- NbO<sub>2</sub> in I4<sub>1</sub>/amd, +3% uniaxial deformation along [001]: TPSS near-Fermi-level density of states (DOS, window half-width ≈ 0.2 eV) 0.252 states/eV per atom
- RuIr<sub>4</sub>Co<sub>3</sub> in P2: DFT-PBEsol near-Fermi-level density of states (DOS, window half-width ≈ 0.2 eV) 1.277 states/eV per atom, spin polarization near E<sub>F</sub> 4.81 %, maximum atom-resolved spin moment 1.193 μB
- Cr2OSe in P-4m2: DFT (LDA) (remark: not the ground state) near-Fermi-level density of states (DOS, window half-width ≈ 0.2 eV) 0.567 states/eV per atom, mean Fermi velocity ⟨v<sub>F</sub>⟩ 1.761 10⁵ m/s, spin polarization near E<sub>F</sub> 39.62 %, maximum atom-resolved spin moment 2.137 μB
- BaTi2HfO6 in P4/mmm: DFT-PBE near-Fermi-level density of states (DOS, window half-width ≈ 0.2 eV) 0.480 states/eV per atom, Hill-averaged shear modulus G<sub>H</sub> 59.39 GPa, modulus of elasticity (Hill average) 159.9 GPa, c<sub>11</sub> 283.2 GPa, c<sub>12</sub> 133.5 GPa, c<sub>13</sub> 97.92 GPa
- WMo<sub>6</sub> in Fmmm, (001) in-plane biaxial strain of +2.25%: DFT (LDA) near-Fermi-level density of states (DOS, window half-width ≈ 0.2 eV) 0.586 states/eV per atom
- AgInV<sub>2</sub>O<sub>6</sub> in P4/mmm, pressure: 16 GPa: DFT-PBE near-Fermi-level density of states (DOS, window half-width ≈ 0.2 eV) 0.392 states/eV per atom
- CoNi<sub>2</sub>Si<sub>6</sub> in P-3m1: DFT (LDA) near-Fermi-level density of states (DOS, window half-width ≈ 0.2 eV) 0.199 states/eV per atom
- TaTeSe, nanosheet, keeping the MoTeSe lattice: DFT (LDA) near-Fermi-level density of states (DOS, window half-width ≈ 0.2 eV) 0.998 states/eV per atom
- Ag<sub>3</sub>CuIn<sub>4</sub> in Pmm2, (001) in-plane biaxial strain of +1.5%: LAK near-Fermi-level density of states (DOS, window half-width ≈ 0.2 eV) 0.324 states/eV per atom
- Li<sub>2</sub>N<sub>3</sub> in C2/m: DFT (LDA) near-Fermi-level density of states (DOS, window half-width ≈ 0.2 eV) 0.082 states/eV per atom
- Hf<sub>2</sub>V<sub>3</sub>N<sub>5</sub> in R-3m: DFT (LDA) near-Fermi-level density of states (DOS, window half-width ≈ 0.2 eV) 0.663 states/eV per atom
- ZrMoN<sub>2</sub> in P-6m2, (0001) in-plane biaxial strain of +0.5%: DFT-PBEsol near-Fermi-level density of states (DOS, window half-width ≈ 0.2 eV) 0.425 states/eV per atom, mean Fermi velocity ⟨v<sub>F</sub>⟩ 4.621 10⁵ m/s, strain-induced change in total energy 1.071 meV per atom, avg. in-plane stress (+ = tension) 2.665 GPa